Simulation summary

Within DFT-HSE06, defect complex of an oxygen vacancy and an added fluorine atom near the a-Al₂O₃/a-SiO₂ heterointerface (2.6 Å into the amorphous Al2O3 from interface 1) (remark: one site in one model) is found to have a total spin moment in charge state 0 of 1 μB, a closest-neighbor bond length of the F atom, to Al, charge state 0 of 1.821 Å, an intrinsic atomic orbital (IAO) partial charge of F in charge state 0 of -0.52 e and a maximum on-site spin moment from Hirshfeld partitioning, on Al, charge state 0 of 0.47 μB. one N atom on suspended 1H-MoS₂ monolayer with a closest-spaced top–bottom pair of S vacancies (where it lands) was studied in rev-vdW-DF2 on r2SCAN+rVV10 geometries, where its total magnetization equals 1 μB. Within DFT-HSE06, an adatom of I on free-standing monolayer 2H-MoTe2 (remark: such sites, shapes and spins missed their lab check) is found to have a total spin magnetization for charge state +1 of 0.0 μB, a d(I–Te) to the nearest neighbour at q = +1 of 2.73 Å, an elevation of the iodine atom above the sheet's outer plane of atoms with charge +1 of 2.43 Å, a Bader partial charge on the I atom, cell charge +1 of -0.17 e, a total spin magnetization for charge state 0 of 1 μB and a d(I–Te) to the nearest neighbour at q = 0 of 3.08 Å. a Si dangling bond (backed by one Ge, one O and one Si) with As in place of the Si near the interface of HfO2/SiO2 on Si0.5Ge0.5(001) strained to Si (0.6 Å into the Si0.5Ge0.5 from interface 1, the upper (001) face of Si0.5Ge0.5 against SiO2) was studied in DFT-HSE06 (remark: one site in one model), where its total spin moment in charge state -1 equals 1 μB, its closest-neighbor bond length of the As atom, to Si, charge state -1 equals 2.356 Å, its intrinsic atomic orbital (IAO) partial charge of As in charge state -1 equals -0.03 e and its maximum on-site spin moment from Hirshfeld partitioning, on As, charge state -1 equals 0.65 μB.